| formula | symmetry | case | functional | remark | result |
|---|---|---|---|---|---|
| Na2BiSbO4 | C2 | N substituting for O (3-fold site), 1 in 16 | PBEsol | - | net spin moment of the cell 1 μB; largest spin moment on one atom 0.260 μB |
| NaCaYF₆ | P3, No. 143 | neutral F self-interstitial (Fᵢ), 27 atoms per supercell | AM05 | - | net spin moment of the cell 1 μB; largest spin moment on one atom 0.548 μB |
| Nb6TeS | Pm-3 | - | PET-OMAD-S (machine-learned potential) | - | bulk modulus 167 GPa |
| Mo₃VS₃Te₅ | P1, No. 1 | Bi atom occupying a Mo lattice site (Bi_{Mo}) (site 1 of 3), substitution level 1/6 | r²SCAN+SOC | doubtful: it includes the strain energy of another functional's geometry | substitution energy 4.15 eV |
| Ru₄Ir₄Ni | I4/mmm, No. 139 | - | HSE06 | doubtful: it includes the strain energy of another functional's geometry | energy of formation 0.03 eV/atom |
| CaMgZn₂Al | I4̄m2, No. 119 | (100) slab, film thickness 6.3 Å | LDA | doubtful: it includes the strain energy of another functional's geometry | surface energy 1.03 J/m2 |
| PbMn2O6 | P-31m | (11-20) surface, 7.4 Å film | PBEsol | not the ground state | mean distance to the nearest neighbour 1.808 Å; distance between the film's outermost nuclei 7.267 Å; shortest distance between two atoms 1.597 Å |
| Cd₂GeAs₄ | Pnma, No. 62 | Au atom occupying a Cd lattice site (Au_{Cd}), substitution level 1/8 | r²SCAN | - | substitution energy 0.72 eV |
| Y₃Rh₂Ag | P4/mmm, No. 123 | - | PBEsol | without LO-TO splitting | top optical phonon 194 cm-1 |
| FrRbSb₃ | Fmmm, No. 69 | neutral Sb-site vacancy (V_{Sb}) (site 1 of 2), 30 atoms per supercell | r²SCAN | - | mean outward shift of the defect site's first shell of neighbours 0.178 Å; largest shift of a host atom 0.185 Å |
| CdTiTeO₆ | P312, No. 149 | neutral O-site vacancy (V_{O}), 27-atom simulation cell, with respect to the elemental phases | r²SCAN | doubtful | defect formation energy 2.75 eV |
| FeSeS | P213 | (001) surface, 11.0 Å film | PET-OMat-S (machine-learned potential) | - | surface energy 0.85 J/m2 |
| SrSn₂Se₃ | Pmc2₁, No. 26 | - | MS1 | - | computed smallest direct gap 0.390 eV |
| K3NbSe2Te2 | Fmm2 | - | HSE06 | - | computed widest gap near the Fermi level 1.960 eV; computed gap between filled and empty levels 1.960 eV |
| NiSeS | P2₁3, No. 198 | (001) slab, film thickness 8.5 Å | PBEsol | - | computed band gap 0.00 eV |
| Ti3AuH3 | Pm-3n | W substituting for Ti, 1 in 12 | r²SCAN+D3(BJ)-ATM | - | density of states within about 0.4 eV of the Fermi level 0.511 states/eV per atom |
| NbMnIrAl | F4̄3m, No. 216 | (110) slab, film thickness 8.6 Å | r²SCAN | doubtful | surface energy 1.94 J/m2 |
| Ba₄Pb₂Bi₅ | P2/m, No. 10 | - | r²SCAN | - | energy of formation -0.78 eV/atom |
| La₃Ru₂Sn₇ | P2/m, No. 10 | Al atom occupying a Sn lattice site (Al_{Sn}) (site 2 of 4), substitution level 1/14 | BEEF-vdW | - | density of states within about 0.4 eV of the Fermi level 0.683 states/eV per atom |
| Rh₆CuAl₅ | Cmmm, No. 65 | - | PET-MAD-S 1.6 (machine-learned potential) | - | volume 13.2 Å³/atom |
| ordered Ge₀.₇₅Si₀.₂₅ | Pmc2₁, No. 26 | (010) slab, 13.7 Å layer with hydrogen surface passivation | LDA | - | electron affinity 3.82 eV |
| HfNi4P2 | P42/mnm | (001) surface, 5.3 Å film | HSE06 | - | work function 4.52 eV |
| Ni₇Li₅ | Pmm2, No. 25 | - | MACE-MPA-0 (machine-learned potential) | - | volume 11.8 Å³/atom |
| perovskite GdTiO₃ | - | (001) slab, film thickness 10.7 Å | MACE-MPA-0 (machine-learned potential) | - | surface energy 1.05 J/m2 |
| ordered Sn₀.₂Si₀.₈ | C2/c, No. 15 | As atom occupying a Si lattice site (As_{Si}) (site 2 of 4), substitution level 1/24 | HSE06 | doubtful | substitution energy 0.38 eV |
| CaMgSb₂ | - | (100) film, t_film ≈ 9 Å, surface ∥ parent {100}_tet, Cd replacing the outermost Mg | PBEsol | - | mean distance to the nearest neighbour 2.916 Å; height between the outermost atoms 6.938 Å; distance from a replaced site to the nearest atom of the rest of the film 2.746 Å |
| Sr₂Cu₄Ga₃Sn | P4̄m2, No. 115 | neutral Cu-site vacancy (V_{Cu}) (site 3 of 3), 30 atoms per supercell | PBEsol | - | density of states within about 0.4 eV of the Fermi level 0.472 states/eV per atom |
| tetragonal WO3 | P4/ncc | Ru substituting for W, 1 in 8 | CAM-B3LYP | - | net spin moment of the cell 2 μB; largest spin moment on one atom 0.959 μB |
| CaNi₄Au₈ | C2/m, No. 12 | Cu atom occupying an Au lattice site (Cu_{Au}) (14-fold site), substitution level 1/16 | PET-OMAD-S (machine-learned potential) | - | substitution energy 0.22 eV |
| YNiIn₂ | Cmcm, No. 63 | (001) slab, film thickness 3.6 Å | PET-OMat-S (machine-learned potential) | - | surface energy 1.16 J/m2 |
| NbW₂Mo | Fm3̄m, No. 225 | (110) slab, film thickness 6.7 Å | r²SCAN | - | surface energy 3.27 J/m2 |
| Pb4S2SeTe | Pm | Sb substituting for S (site 1 of 2), 1 in 8 | HSE06 | - | computed widest gap near the Fermi level 0.516 eV; computed gap between filled and empty levels 0.000 eV |